First-principles data

CaLaNi2Si2(10-12) surface [P-3m1, No. 164]
functional: r2SCAN meta-GGA
remark: on (10−12), with the saddle 0.14 eV below the gas
r2SCAN NH3(g) dissociative chemisorption barrier: 0.00 eV

brannerite-type CdV2O6(10-1) surface
functional: r2SCAN+rVV10
ionization potential (IP): 7.4 eV